Tl8CaO5 (R-3m), carriers: both / HSE06 / m_e* (HSE06, lightest direction): 0.38 m_0 / m*_DOS,e (HSE06): 1.49 m_0 / assured electron DOS mass m_de calculated with the HSE06 hybrid functional: 1.49 m_0 / HSE06 Fermi surface complexity factor for electrons: 4.3 / assured electron Fermi-surface complexity factor N_v*K* at the HSE06 level: 4.3 / smallest HSE06 direct gap between the first and second conduction bands near the band edge: 0.15 eV
SnTiS3 (Pnma), carriers: electrons / HSE06 / m_e* (HSE06, lightest direction): 0.37 m_0 / largest principal electron effective mass (HSE06): 8.35 m_0 / assured electron DOS mass m_de calculated with the HSE06 hybrid functional: 2.98 m_0 / HSE06 Fermi surface complexity factor for electrons: 5.3 / assured electron Fermi-surface complexity factor N_v*K* at the HSE06 level: 5.2 / smallest HSE06 direct gap between the first and second conduction bands near the band edge: 0.00 eV
PbSr3SeS3 (Pm-3m), carriers: electrons / HSE06 / m_e* (HSE06, lightest direction): 0.14 m_0 / largest principal electron effective mass (HSE06): 0.14 m_0 / assured electron DOS mass m_de calculated with the HSE06 hybrid functional: 0.13 m_0 / HSE06 Fermi surface complexity factor for electrons: 0.9 / assured electron Fermi-surface complexity factor N_v*K* at the HSE06 level: 0.9 / smallest HSE06 direct gap between the first and second conduction bands near the band edge: 1.45 eV
InAsS3 (Pnma), carriers: electrons / HSE06 / m_e* (HSE06, lightest direction): 0.17 m_0 / largest principal electron effective mass (HSE06): 1.79 m_0 / assured electron DOS mass m_de calculated with the HSE06 hybrid functional: 1.15 m_0 / HSE06 Fermi surface complexity factor for electrons: 4.4 / assured electron Fermi-surface complexity factor N_v*K* at the HSE06 level: 4.4 / smallest HSE06 direct gap between the first and second conduction bands near the band edge: 0.05 eV